Computed values

Compound  Symmetry  System  Method  Remark  Result
CoNa₃F₆  R3̄, No. 148  spin-unpolarized  r2SCAN+U  -  ΔHf -2.70 eV per atom
PbBiTh4N4  Cmmm  -  r2SCAN+rVV10  -  D_calc 9.98 g/cc; energy above the lowest-energy combination of other phases -5 meV atom⁻¹; E_coh per atom 6.69 eV per atom; total density of states (TDOS) at EF 0.25 per eV per atom
AuCs₄SbCl₁₀  I4/mmm, No. 139  -  HSE06  -  calculated band-gap energy 1.19 eV
Be5Al  F-43m  -  PBE  -  total magnetic moment per atom 0.00 μB/atom
BeEuCs₄Te₄  I222, No. 23  -  PBE  -  highest magnetic moment on any atom 6.85 Bohr magnetons; saturation magnetisation μ_0M_s 0.17 T; energy by which FM order is favored over the best competing order 0.0 meV per magnetic atom
La₄N₃F₃  Pmma, No. 51  -  r2SCAN  -  V/N 16.6 Å3/atom
V₄Ni₂O₁₃  P1̄, No. 2  -  r2SCAN+U  -  V/N 13.7 Å3/atom
V₂MnAg₂SrO₈  C2/c, No. 15  -  r2SCAN+U  the magnetic order is undecided  highest magnetic moment on any atom 4.15 Bohr magnetons; saturation magnetisation μ_0M_s 0.31 T; energy by which FM order is favored over the best competing order 0.0 meV per magnetic atom
Sc6FePb2  P-62m  -  PBEsol  -  D_calc 6.25 g/cc; total density of states (TDOS) at EF 1.00 per eV per atom
AcVO3  Pm-3m  -  r2SCAN+U  -  ΔHf -3.25 eV per atom
HgAgRbTe₂  Pnma, No. 62  -  r2SCAN+rVV10  -  total magnetic moment per atom 0.00 μB/atom
3R-ZrCl₂  R3m, No. 160  -  r2SCAN  -  total magnetic moment per atom 0.00 μB/atom